ordered Sc0.125In0.75Ga0.125N (Pm), neutral indium vacancy defect (site 5 of 6), 32-atom cell, from the pure elements
functional: PBEsol
formation energy: 6.59 eV

Sn3Au (C2), neutral interstitial gold, 32-atom cell, Sn-rich
functional: GAM
remark: doubtful: it includes the strain energy of another functional's geometry
formation energy: 1.94 eV

PtSnS3Te (Cm), neutral tellurium-on-tin antisite defect (site 2 of 2), 24-atom cell, from the pure elements
functional: rVV10
formation energy: 1.45 eV

SnZnGe2O6 (R3), neutral O vacancy (2-fold site), 40-atom cell, from the pure elements
functional: r2SCAN
remark: doubtful: a label or description may not fit the structure that was computed
formation energy: 2.13 eV